Within PBEsol, the (001) face of Ca8PN4 (space group No. 216) (15.7 Å thick film) is found to have a vacuum work function of 2.1 eV.
Within r2SCAN+SOC, the (010) face of HfRh6Al5 (space group No. 65) (6.3 Å thick film) is found to have a vacuum work function of 4.8 eV.
Within LDA, the (101) surface of FeIn2Se4 (space group I-42m) (15.4 Å film) is found to have a vacuum work function of 5.0 eV.
A (0001) slab of Cr2Mn (≈12-Å-thick layer, film plane {111} in the underlying cubic frame) was studied in LDA, where its vacuum work function equals 4.3 eV.
Within HSE06, the (100) face of ScPd7Ga2 (space group No. 139) (4.0 Å thick film) is found to have a vacuum work function of 4.5 eV.
Within HSE06, the (100) face of MgLaRhSi2 (space group No. 119) (4.1 Å thick film) is found to have a vacuum work function of 2.9 eV.
The (001) surface of Ta2NbW3Mo6 (space group Immm) (6.7 Å film) was studied in HSEsol, where its vacuum work function equals 4.9 eV.
Within LDA, the (010) face of Ga3Al2P4Sb (space group No. 44) (5.9 Å thick film) is found to have a vacuum work function of 5.0 eV.